Computed values

We ran r²SCAN+rVV10 on Si3C13 (space group P2, No. 3) and found that its ρ_calc is 2.84 g/cm³, its decomposition energy ΔE_d (compound minus competing phases) is 303 meV/atom, its cohesive energy per atom is 6.99 eV/atom and its DOS(E_F) is 0.05 per eV per atom. When Ni12Be7 (space group R-3, No. 148) is calculated with r²SCAN, the ρ_calc is 7.10 g/cm³, the decomposition energy ΔE_d (compound minus competing phases) is 146 meV/atom, the cohesive energy per atom is 4.52 eV/atom and the DOS(E_F) is 0.68 per eV per atom. In experiments on LuBO3 (phase not stated), the density is 6.9 g/cm³. When LuBO3 (space group C2/c) is calculated with r²SCAN, the ρ_calc is 6.76 g/cm³, the decomposition energy ΔE_d (compound minus competing phases) is 22 meV/atom and the cohesive energy per atom is 7.12 eV/atom. When (SF3)(BF4) (trifluorosulfonium tetrafluoroborate) (space group Pnma, No. 62) is calculated with r²SCAN+rVV10, the ρ_calc is 2.64 g/cm³, the decomposition energy ΔE_d (compound minus competing phases) is -33 meV/atom and the cohesive energy per atom is 4.12 eV/atom. We ran r²SCAN+rVV10 on ZrRuTe (space group F-43m) and found that its ρ_calc is 8.61 g/cm³, its decomposition energy ΔE_d (compound minus competing phases) is -61 meV/atom and its cohesive energy per atom is 5.89 eV/atom. We ran r²SCAN on TbFe6Sn4 (space group R-3m, No. 166) and found that its ρ_calc is 8.64 g/cm³, its decomposition energy ΔE_d (compound minus competing phases) is 154 meV/atom and its DOS(E_F) is 0.38 per eV per atom. We ran r²SCAN on MgZnSb4 (space group Pc, No. 7) and found that its ρ_calc is 4.76 g/cm³, its decomposition energy ΔE_d (compound minus competing phases) is 42 meV/atom and its cohesive energy per atom is 2.38 eV/atom. When LiBeP (anti-PbFCl type, P4/nmm) is measured, the density is 1.98 g/cm³. We ran r²SCAN+rVV10 on LiBeP (space group P63mc, No. 186) and found that its ρ_calc is 2.17 g/cm³, its decomposition energy ΔE_d (compound minus competing phases) is 39 meV/atom and its cohesive energy per atom is 3.64 eV/atom. We ran r²SCAN+rVV10 on In3GaSeS3 (space group Pm, No. 6) and found that its ρ_calc is 5.17 g/cm³, its decomposition energy ΔE_d (compound minus competing phases) is 41 meV/atom and its cohesive energy per atom is 3.53 eV/atom. We ran r²SCAN+rVV10 on CdTe2 (space group P-421m, No. 113) and found that its ρ_calc is 6.13 g/cm³, its decomposition energy ΔE_d (compound minus competing phases) is 64 meV/atom and its cohesive energy per atom is 2.39 eV/atom. In experiments on KCoO2 (P4/nmm), the density is 3.65 g/cm³ (tetragonal, powder, directly measured, not X-ray density). We ran r²SCAN+U+rVV10 on KCoO2 (space group P4/nmm, No. 129) and found that its ρ_calc is 3.84 g/cm³ and its decomposition energy ΔE_d (compound minus competing phases) is -27 meV/atom. When Cu3Ti3O8 (space group C2/m) is calculated with r²SCAN+U, the ρ_calc is 4.94 g/cm³ and the decomposition energy ΔE_d (compound minus competing phases) is 35 meV/atom. When Sr4Be2Al6O3(BO3)8 (space group R32, No. 155) is calculated with r²SCAN, the ρ_calc is 2.62 g/cm³, the decomposition energy ΔE_d (compound minus competing phases) is 53 meV/atom and the cohesive energy per atom is 6.47 eV/atom. We ran r²SCAN+rVV10 on CsTaS3 (space group P63/mmc, No. 194) and found that its ρ_calc is 5.04 g/cm³, its decomposition energy ΔE_d (compound minus competing phases) is 35 meV/atom, its cohesive energy per atom is 5.01 eV/atom and its DOS(E_F) is 0.24 per eV per atom. When FrPbAt3 (space group R-3c, No. 167) is calculated with r²SCAN+rVV10, the ρ_calc is 6.79 g/cm³ and the decomposition energy ΔE_d (compound minus competing phases) is 41 meV/atom. We ran HSE on Li3Sr3La5O12 (space group Pm, No. 6) and found that its ρ_calc is 5.93 g/cm³ and its decomposition energy ΔE_d (compound minus competing phases) is 35 meV/atom.